1. monoclinic Ba2BiTaO6: r2SCAN meta-GGA average volume per atom 16 Å³/atom
2. Ba2CdO3 (I4/mmm): vdW-DF-C09 formation energy per atom -2.4 eV atom⁻¹
3. AmOBr, sheet: DFT (PBEsol) (remark: doubtful) work function Φ 5.3 eV
4. Na6AsPS8 (Pm, monoclinic): r2SCAN meta-GGA calculated smallest direct gap 2.598 eV
5. PbHgZnTe3 (I4mm, tetragonal), under 1 GPa: r2SCAN meta-GGA electronic DOS in a window of about ±0.2 eV centered on the Fermi energy 0.463 states/eV per atom
6. Mn3Ga (Fm-3m): DFT-LDA (remark: not the ground state) total magnetic moment per atom 1.6 μB/atom [lab value: Mn3Ga (cubic D0_3, Fm-3m): saturation moment per atom = 0.133 μB (film, 300 K, on V-buffered MgO, possible atomic disorder)]
7. Ba2LaTaO6 (P21/c, monoclinic), shear strain of +6.75% between the [001] and [010] directions: r2SCAN meta-GGA average nearest-neighbor distance ⟨dNN⟩ 2.180 angstrom, minimum first-shell coordination distance d_min of Ta 1.991 angstrom, longest Ta bond length in the first coordination shell 2.025 angstrom
8. PtCo4Ni3 (Pmm2): MGGAC electronic DOS in a window of about ±0.2 eV centered on the Fermi energy 0.821 states/eV per atom, spin polarization near the Fermi level -67.95 %, maximum local spin moment 2.043 μB
9. MnCo2In3 (P4/mmm): DFT (PBEsol) speed of sound (shear waves, polycrystal) 2.396 km s⁻¹, Debye temperature (elastic) 321.9 K
10. Zr3Ir2RhIn3 (P-62m), on the lattice of Zr3Ir2RhAl3: r2SCAN+SOC electronic DOS in a window of about ±0.2 eV centered on the Fermi energy 0.486 states/eV per atom
11. ZrFeCo4 (F-43m, cubic), (001) biaxial strain, ε = -3.6%: DFT (PBEsol) electronic DOS in a window of about ±0.2 eV centered on the Fermi energy 1.116 states/eV per atom, spin polarization near the Fermi level -60.56 %, maximum local spin moment 2.720 μB, MAE (positive for easy axis) 0.079 meV atom⁻¹, magnetocrystalline anisotropy energy per unit volume (positive values favor an easy axis) 1.069 MJ/m³, orbital part of the moment on the most strongly magnetic element 0.079 μB
12. CsHAs2MoO9 (P21/c, monoclinic): DFT (PBEsol) formation energy per atom -1.6 eV atom⁻¹